Calculated properties

* Li₁₁Mg₂Ga₅Al₆O₂₄ (C2/m, #12): r2SCAN meta-GGA net magnetic moment μ 0.00 μB per atom